Computed values

At the r2SCAN level, FeTiHf (Imma, No. 74) shows an imaginary part of the dielectric constant due to interband transitions at 0.5 eV of 55, an imaginary part of the dielectric constant due to interband transitions at 0.75 eV of 56, an imaginary part of the dielectric constant due to interband transitions at 1 eV of 47, an imaginary part of the dielectric constant due to interband transitions at 1.25 eV of 35, an imaginary part of the dielectric constant due to interband transitions at 1.5 eV of 30 and an imaginary part of the dielectric constant due to interband transitions at 2 eV of 28.
At the r2SCAN+rVV10 level, TlYZnSe3 (Cmcm) shows a volume of 26.5 Å^3/atom.
At the r2SCAN+rVV10 level, C₆H₃ClF₃NO (P2₁/c, No. 14) shows a principal EFG component V_zz at the O site of -13.5 ×10²¹ V/m², a quadrupole asymmetry parameter for oxygen of 0.57, a magnitude of the O quadrupole coupling constant of 8.34 MHz, a highest nuclear quadrupole resonance frequency of oxygen of 2.37 MHz, a principal EFG component V_zz at the N site of -3.70 ×10²¹ V/m² and a quadrupole asymmetry parameter for nitrogen of 0.81.
According to r2SCAN+U, WCoBa₂O₆ (Fm-3m, No. 225) has a principal EFG component V_zz at the Ba site of 0.29 ×10²¹ V/m², a quadrupole asymmetry parameter for barium of 0.00, a magnitude of the Ba quadrupole coupling constant of 1.66 MHz, a highest nuclear quadrupole resonance frequency of barium of 0.832 MHz, a principal EFG component V_zz at the Co site of 9.63 ×10²¹ V/m² and a quadrupole asymmetry parameter for cobalt of 0.00.
According to r2SCAN, CaPdPtIn (F-43m) has an In 5p orbital occupancy per atom of 2.3 and an occupied In 5p band centre relative to E_F of -3.08 eV.
At the r2SCAN level, IrLiK₃O₄ (C2/c, No. 15) shows a cohesive energy including spin-orbit coupling of 3.95 eV/atom.
At the r2SCAN+rVV10 level, Bi₅Sr₃ (Fdd2, No. 43) shows an average net Bader charge per Sr atom of 1.39 e and an average net Bader charge per Bi atom of -0.83 e.
At the r2SCAN+rVV10 level, Y2ZnSb4 (P-4m2) shows a computed band-gap energy (incl. SOC) of 0.00 eV.
According to r2SCAN with spin–orbit coupling, C₁₇H₂₆N₂O₉ (P1, No. 1) has a valence-band spin-splitting energy of 0.00 meV and a conduction-band spin splitting of 0.00 meV.
At the r2SCAN level, RuZrCaO₆ (P-31c, No. 163) shows a formation enthalpy of -2.34 eV/atom.
According to r2SCAN, FeHo₂C₄ (Ibam, No. 72) has a largest local spin moment inside an atomic sphere, neglecting 4f moments of 0.53 Bohr magnetons.
At the r2SCAN+rVV10 level, MnRb₄S₄ (P4₂/nmc, No. 137) shows a Rb 4p orbital occupancy per atom of 6.0, an occupied Rb 4p band centre relative to E_F of -11.23 eV, a Mn 3d orbital occupancy per atom of 5.3, an occupied Mn 3d band centre relative to E_F of -3.33 eV, a S 3p orbital occupancy per atom of 5.0 and an occupied S 3p band centre relative to E_F of -2.23 eV.
According to HSE06, PdNi₃Hf₃As₄ (Pm, No. 6) has a computed electronic band gap of 0.00 eV.
According to r2SCAN+rVV10 shifted to the HSE06 gap, RbCrP2Se2S5 (C2) has an energy at which direct absorption first reaches 1 per micrometre of 2.87 eV, a computed E_onset − E_g of 0.06 eV, an energy at which direct absorption first reaches 10 per micrometre of 3.15 eV, a linear absorption coefficient (direct transitions, 589 nm) of 0.00 per μm and an ideal solar conversion efficiency of a 0.5 micron thick PV cell without phonon-assisted absorption of 6.2 %.
According to r2SCAN+U+rVV10, Mn₂TlBr₆ (P-31m, No. 162) has a volume of 29.8 Å^3/atom.
At the r2SCAN level, Hf5MnSn2 (I4/mcm) shows a magnetization M of 0.07 Bohr magnetons per atom.
At the r2SCAN+U level, Fe₃O₁₀P₂ (P2₁/c, No. 14) shows a B/G ratio of 2.33, a longitudinal sound velocity of 6.83 km/s, a shear sound velocity of 3.57 km/s, an average speed of sound of 3.99 km/s, a Debye temperature (Θ_D) of 527 K and a minimum lattice thermal conductivity of 1.5 W/mK.
According to r2SCAN, Al₅FeZr (P4/mmm, No. 123) has a N(E_F) of 0.41 per eV per atom.
According to r2SCAN, K₃FeC₆N₆ (P2₁/c, No. 14) has a K 3p orbital occupancy per atom of 6.0, a barycentre of the filled part of the K 3p band referenced to the valence band edge E_v of -11.80 eV, a Fe 3d orbital occupancy per atom of 6.6, a barycentre of the filled part of the Fe 3d band referenced to the valence band edge E_v of -2.14 eV, a C 2p orbital occupancy per atom of 2.5 and a barycentre of the filled part of the C 2p band referenced to the valence band edge E_v of -3.37 eV.
At the r2SCAN level, BiPd₄Mg₃ (R-3m, No. 166) shows a total DOS at the Fermi energy calculated with SOC of 0.29 per eV per atom.
According to r2SCAN+rVV10, Mg₂Tl₃SbTe₆ (C2/m, No. 12) has a computed electronic band gap of 0.00 eV.
At the r2SCAN level, Sn₃CuBa (I4mm, No. 107) shows an ε′(633 nm) of -2.7 and an imaginary relative permittivity (2nk) at 633 nm of 23.
According to r2SCAN, RuNi₃V₄Zr₄ (Amm2, No. 38) has a maximum ρλ over the transport axes of 45.1 ×10⁻¹⁶ Ω m² and a degree of transport spin polarisation of -30 %.
At the r2SCAN level, IrCu₂O₅ (C2/c, No. 15) shows a G-modulus of 58.9 GPa, a modulus of elasticity of 157 GPa, a Poisson's ratio of 0.33, a ρ_calc of 8.02 g/cc, a K of 150 GPa and an A^U of 0.86.